Computed values

rev-vdW-DF2 gives the CH₃ adsorbate on the Si termination of TiSi(210) (axis convention b < c < a) a shortest adsorbate-to-substrate C–Si bond distance of 2.01 Å, a shortest adsorbate-to-substrate C–Ti bond distance of 2.53 Å, a shortest adsorbate-to-substrate H–Ti bond distance of 2.14 Å and a d_max(C-H) within the adsorbate of 1.13 Å.

rev-vdW-DF2 predicts that COOH adsorbate on PtSi(011) with Si termination, indexed with axes b < a < c has a shortest adsorbate-to-substrate C–Si bond distance of 1.94 Å, a d_max(O-C) within the adsorbate of 1.36 Å and an O–H bond length in the adsorbate of 0.98 Å.

rev-vdW-DF2 predicts that CH₃CH(CH₃)NCHCH₃* on Ni/Si-terminated NiSi(111) has a shortest adsorbate-to-substrate C–Si bond distance of 1.96 Å, a shortest adsorbate-to-substrate N–Si bond distance of 1.96 Å, a r_max(C–C), adsorbate-internal bonds of 1.53 Å and a d_max(C-N) within the adsorbate of 1.53 Å.

rev-vdW-DF2 predicts that CH₃CHCH adsorbate on IrSi(011) with Si termination, indexed with axes b < a < c has a shortest adsorbate-to-substrate C–Si bond distance of 1.87 Å, a shortest adsorbate-to-substrate C–Ir bond distance of 2.20 Å, a C–H bond length in the adsorbate of 1.10 Å and a r_max(C–C), adsorbate-internal bonds of 1.54 Å.

rev-vdW-DF2 gives CH2CHCHC adsorbed on Si-terminated ZrSi2(021) (axes c < a < b) a shortest adsorbate-to-substrate C–Si bond distance of 1.89 Å, a shortest adsorbate-to-substrate C–Zr bond distance of 2.54 Å, a r_max(C–C), adsorbate-internal bonds of 1.50 Å and a d_max(C-H) within the adsorbate of 1.11 Å.

rev-vdW-DF2 gives HCN/TaSi₂(10-12) (Si-terminated) a shortest adsorbate-to-substrate C–Si bond distance of 1.87 Å, a shortest adsorbate-to-substrate C–Ta bond distance of 2.35 Å, a shortest adsorbate-to-substrate N–Si bond distance of 1.82 Å, a shortest adsorbate-to-substrate N–Ta bond distance of 2.28 Å, a C–H bond length in the adsorbate of 1.10 Å and a C–N bond length in the adsorbate of 1.41 Å.

rev-vdW-DF2 gives CH₃C on a C54 TiSi₂(131) surface terminated by both Si and Ti atoms (indexed with a < b < c) a shortest adsorbate-to-substrate C–Si bond distance of 1.84 Å, a shortest adsorbate-to-substrate C–Ti bond distance of 2.05 Å, a shortest adsorbate-to-substrate H–Ti bond distance of 2.08 Å, a length of the C–C bond in the adsorbed state of 1.49 Å and a d_max(C-H) within the adsorbate of 1.16 Å.

rev-vdW-DF2 gives C2H5 adsorbed on Si-terminated MnP-type RhSi(011) (axes b < a < c) a shortest adsorbate-to-substrate C–Si bond distance of 1.90 Å, a C–H bond length in the adsorbate of 1.10 Å and a length of the C–C bond in the adsorbed state of 1.53 Å.

rev-vdW-DF2 predicts that cyclo[C(CCH₃)CCHCHCH]/NiSi₂(111) adsorption system (Si-terminated surface) has a shortest adsorbate-to-substrate C–Si bond distance of 1.85 Å, a shortest adsorbate-to-substrate C–Ni bond distance of 2.05 Å and a r_max(C–C), adsorbate-internal bonds of 1.51 Å.

rev-vdW-DF2 predicts that CH2C(CH)C(CH2)CH2 adsorbed on Ru/Si-terminated CsCl-type RuSi(110) has a shortest adsorbate-to-substrate C–Si bond distance of 1.86 Å, a shortest adsorbate-to-substrate C–Ru bond distance of 2.22 Å and a r_max(C–C), adsorbate-internal bonds of 1.48 Å.

rev-vdW-DF2 gives the CHC adsorbate on the Si termination of HfSi(210) (axis convention b < c < a) a shortest adsorbate-to-substrate C–Si bond distance of 1.96 Å, a shortest adsorbate-to-substrate C–Hf bond distance of 2.14 Å, a length of the C–C bond in the adsorbed state of 1.42 Å and a C–H bond length in the adsorbate of 1.10 Å.

rev-vdW-DF2 gives CH₂CHCCH on a tetragonal MoSi₂(110) surface terminated by both Mo and Si atoms a shortest adsorbate-to-substrate C–Si bond distance of 1.85 Å, a shortest adsorbate-to-substrate C–Mo bond distance of 2.23 Å, a d_max(C-H) within the adsorbate of 1.10 Å and a r_max(C–C), adsorbate-internal bonds of 1.44 Å.

rev-vdW-DF2 predicts that the CO/CoSi(100) adsorption system (Co/Si-terminated, precovered with 13.7 Si atoms nm⁻²) (surface cell area 1.17 nm²) (remark: an adsorbed state may be short-lived) has a shortest adsorbate-to-substrate C–Si bond distance of 1.96 Å and a C–O bond length in the adsorbate of 1.19 Å.

rev-vdW-DF2 predicts that Ir(acac)3* on Ir(111) with 7.4 Si* per nm² (1.61 nm² cell, acac: acetylacetonate) has a shortest adsorbate-to-substrate C–Si bond distance of 1.94 Å, a shortest adsorbate-to-substrate O–Si bond distance of 1.62 Å, a r_max(C–C), adsorbate-internal bonds of 1.57 Å, a d_max(Ir-O) within the adsorbate of 2.13 Å, a d_max(C-O) within the adsorbate of 1.48 Å and an Ir–C bond length in the adsorbate of 2.04 Å.

rev-vdW-DF2 gives CH₃CCHCCH₂* on Co/Si-terminated CoSi₂(110) a shortest adsorbate-to-substrate C–Si bond distance of 1.83 Å, a shortest adsorbate-to-substrate C–Co bond distance of 2.08 Å and a r_max(C–C), adsorbate-internal bonds of 1.51 Å.

rev-vdW-DF2 gives CH3C(CH)CH adsorbed on Si-terminated Mo3Si(110) a shortest adsorbate-to-substrate C–Si bond distance of 1.96 Å, a shortest adsorbate-to-substrate C–Mo bond distance of 2.24 Å, a C–H bond length in the adsorbate of 1.10 Å and a r_max(C–C), adsorbate-internal bonds of 1.50 Å.

r2SCAN+rVV10 predicts that 3-hexyne adsorbed on dried amorphous SiO2, with strained, exposed Si and 1.4 free OH per nm² (molecular adsorption, coverage 0.69 nm⁻²) (remark: one small patch, and a learned potential made the glass; the surface is metastable, as it has a lower form; at best metastable, as a reacted form is lower in r2SCAN+rVV10) has a shortest C(adsorbate)-Si(surface) bond length of 2.41 Å and a maximum change in C–C bond length upon adsorption of 0.012 Å.

rev-vdW-DF2 gives cyclo[CCCCHCHCH]* on Si-terminated tetragonal WSi₂(112) a shortest adsorbate-to-substrate C–Si bond distance of 1.88 Å, a r_max(C–C), adsorbate-internal bonds of 1.41 Å and a C–H bond length in the adsorbate of 1.09 Å.

rev-vdW-DF2 gives cyclo[CCHCHCHCH]/Mo₅Si₃(110) adsorption system (Si-terminated surface) a shortest adsorbate-to-substrate C–Si bond distance of 1.86 Å, a shortest adsorbate-to-substrate C–Mo bond distance of 2.57 Å, a r_max(C–C), adsorbate-internal bonds of 1.51 Å and a d_max(C-H) within the adsorbate of 1.10 Å.

rev-vdW-DF2 gives C₂H₂/NbSi₂(10-12) (Si-terminated) a shortest adsorbate-to-substrate C–Si bond distance of 1.87 Å, a shortest adsorbate-to-substrate C–Nb bond distance of 2.37 Å, a C–H bond length in the adsorbate of 1.10 Å and a length of the C–C bond in the adsorbed state of 1.42 Å.

r2SCAN+rVV10 gives HCHO adsorbed on bare Si(100), with buckled dimers (p(2×2)) (coverage 0.85 per nm², intact) a shortest C(adsorbate)-Si(surface) bond length of 1.96 Å, a shortest O(adsorbate)-Si(surface) bond length of 1.68 Å, a largest change in C–O bond distance upon adsorption of 0.263 Å and a largest change in C–H bond distance upon adsorption of -0.017 Å.